Calculated properties

Si on C's site near the interface of nitrided SiO2 on the polar faces of 4H-SiC, 5.8 Å into the 4H-SiC from interface 2, the C face, (000-1), of 4H-SiC against nitrided SiO2, at a site bonded to 4 Si, Fermi level at the VBM of 4H-SiC, against Si and graphite | r²SCAN (remark: one site in one model; not checked against measurements) | formation energy of the defect with charge q = +2: 4.70 eV | formation energy of the defect with charge q = +1: 4.38 eV | formation energy of the defect with charge q = 0: 4.49 eV
O_i close to the Ge(001)–GeO$_{2}$ boundary, 1.2 Å into the Ge from interface 1, bonded to 2 Ge at charge 0, bonded to 2 Ge at charge -2, Fermi level at the VBM of Ge, against O2 molecules | HISS (remark: one site in one model; not converged with the cell's size; not checked against measurements) | formation energy of the defect with charge q = 0: -2.28 eV